Computed values

Within SCAN, tetragonal Br2 Cl2 Cs1 Ge1 Rb1 [I4mm] (remark: doubtful: it includes the strain energy of another functional's geometry) is found to have an energy of mixing from CsRbGeBr4 and CsRbGeCl4 in the I4mm structure of 21.86 meV/atom.